Computed values

clean (0001) surface of ruthenium, reaction HfCl4 → HfCl3* + Cl* at a full inhibitor layer of 1-hexene (bound by BuCHCH2 → C6H11* + ½ H2; 4.4 per nm²), less one molecule per cell,, slab cell with a surface area of 1.57 nm²
functional: r2SCAN+rVV10
remark: the inhibitors move aside, over an unknown barrier
transition-state Bader charge of the reacting Ru atom: 0.21 e
transition-state Bader charge of the reacting Hf atom: 2.23 e
transition-state Bader charge of the reacting Cl atom: -0.53 e